Simulation summary

We ran r²SCAN+U on Fe3Cs4F10 (space group #64) and found that its number of electrons in occupied 5p states per Cs atom is 6.0, its band center ε_5p − E_VBM of occupied Cs states is -8.08 eV, its number of electrons in occupied 3d states per Fe atom is 6.2, its band center ε_3d − E_VBM of occupied Fe states is -3.33 eV, its number of electrons in occupied 2p states per F atom is 5.8 and its band center ε_2p − E_VBM of occupied F states is -4.71 eV. We ran r2SCAN meta-GGA on rhombohedral LaAlO3 (space group R-3c) and found that its number of electrons in occupied 2p states per O atom is 5.0 and its band center ε_2p − E_VBM of occupied O states is -2.14 eV. We ran r²SCAN+rVV10 on Ba2MgAg3Bi4 (space group P-4m2) and found that its number of electrons in occupied 6p states per Bi atom is 4.2 and its bismuth 6p band centre (filled states only, Fermi level at zero) is -2.68 eV. We ran r2SCAN meta-GGA on Pt2RhLa8 (space group #12) and found that its number of electrons in occupied 5d states per La atom is 2.2, its lanthanum 5d band centre (filled states only, Fermi level at zero) is -1.50 eV, its number of electrons in occupied 4f states per La atom is 0.1, its lanthanum 4f band centre (filled states only, Fermi level at zero) is -1.76 eV, its number of electrons in occupied 4d states per Rh atom is 8.3 and its rhodium 4d band centre (filled states only, Fermi level at zero) is -2.89 eV.